Crystal  Space group  System  Theory  Remark  Result
indium phosphide  #216  periodically ordered alloy containing 1 Si_In per 8 In lattice sites, electrically neutral F-43m cell of In7SiP8, shear loading along [11-2] on (111), fully relaxed apart from the imposed shear  r2SCAN  -  normal strain ε_n across the shear plane at γ = 21% 0.1 %; normal strain ε_n across the shear plane at γ = 24.5% -0.2 %; normal strain ε_n across the shear plane at γ = 28% -0.6 %; normal strain ε_n across the shear plane at γ = 31.5% -1.1 %; normal strain ε_n across the shear plane at γ = 35% -1.7 %; normal strain ε_n across the shear plane at γ = 37.1% -2.0 %
iron  #229  (112)[11-1] shear loading, all other σ_ij = 0  PBEsol  -  normal strain ε_n across the shear plane at γ = 21% 1.8 %
Co  P63/mmc  in shear on (0001) along [2-1-10], other stresses relaxed  PBEsol  past the first instability in PBEsol  normal strain ε_n across the shear plane at γ = 12.2% 0.9 %; normal strain ε_n across the shear plane at γ = 14% 1.1 %; normal strain ε_n across the shear plane at γ = 14.9% 1.2 %; normal strain ε_n across the shear plane at γ = 16.2% 1.4 %; normal strain ε_n across the shear plane at γ = 17.5% 1.5 %
cadmium selenide  #216  (111)[11-2] shear loading, all other σ_ij = 0  r2SCAN  -  normal strain ε_n across the shear plane at γ = 21% -1.0 %; normal strain ε_n across the shear plane at γ = 24.5% -1.4 %; normal strain ε_n across the shear plane at γ = 28% -1.9 %; normal strain ε_n across the shear plane at γ = 31.5% -2.4 %; normal strain ε_n across the shear plane at γ = 35% -2.9 %; normal strain ε_n across the shear plane at γ = 38.5% -3.4 %
gallium nitride  #216  (111)[1-10] shear loading, all other σ_ij = 0  r2SCAN  -  normal strain ε_n across the shear plane at γ = 1.4% 0.0 %; normal strain ε_n across the shear plane at γ = 3.5% 0.0 %; normal strain ε_n across the shear plane at γ = 7% 0.0 %; normal strain ε_n across the shear plane at γ = 10.5% 0.0 %; normal strain ε_n across the shear plane at γ = 14% -0.1 %; normal strain ε_n across the shear plane at γ = 17.5% -0.3 %
niobium  #229  (110)[1-10] shear loading, all other σ_ij = 0  r2SCAN  past the first instability in r2SCAN  normal strain ε_n across the shear plane at γ = 7% 2.2 %; normal strain ε_n across the shear plane at γ = 10.5% 2.0 %; normal strain ε_n across the shear plane at γ = 14% 2.6 %; normal strain ε_n across the shear plane at γ = 17.5% 3.9 %; normal strain ε_n across the shear plane at γ = 19.2% 4.5 %; normal strain ε_n across the shear plane at γ = 21% 5.4 %
purple plague  #225  cubic fluorite, shear plane (001), shear direction [110], all other σ_ij = 0  r2SCAN  past the first instability in r2SCAN  normal strain ε_n across the shear plane at γ = 14% -1.5 %; normal strain ε_n across the shear plane at γ = 17.5% -2.2 %; normal strain ε_n across the shear plane at γ = 21% -2.7 %; normal strain ε_n across the shear plane at γ = 22.8% -2.9 %; normal strain ε_n across the shear plane at γ = 24.5% -3.0 %; normal strain ε_n across the shear plane at γ = 26.2% -3.3 %